At the r²SCAN+rVV10 level, a Hf atom (bonded to 3 N and 5 C, and to Ge of the surface) of intact adsorbed HfCp(NMe2)3 on Si$_{0.5}$Ge$_{0.5}$(100)-p(2×2) (clean, asymmetric-dimer model) (adsorption density 0.82 nm⁻²) (remark: one random arrangement of the alloy; partly dissociated, with a bond stretched by over 18%; at best metastable, as a reacted form is lower) shows a length of the shortest hafnium–nitrogen bond of 2.05 angstrom, a longest Hf-N bond distance of 2.45 angstrom, a length of the shortest hafnium–carbon bond of 2.46 angstrom, a longest Hf-C bond distance of 2.58 angstrom, an interatomic distance of the Hf-Ge bond (adsorbate to substrate) of 3.01 angstrom and a vertical distance above the highest heavy atom of the adsorbate-free surface of 2.5 angstrom.